DFT results

triclinic NaAgHgGeSSe₃ (space group P1) by PET-OMat-S (machine-learned potential) (remark: doubtful: the cell and its end members may not have kept one structure) => excess enthalpy over a mechanical mixture of Cm Ag₂HgGeSSe₃ and Cm Na₂HgGeSSe₃ 3.851 meV atom⁻¹